LDA predicts that Be replacing Ga in hexagonal gallium(II) telluride (25% Be doping) has a theoretical E_gap (HOMO-LUMO) of 0.000 eV. EAM (force field) gives a (001) slab of MoTi2 (space group I4/mmm, tetragonal) (t_film = 9.4 Å) a surface formation energy of 1.43 J/m².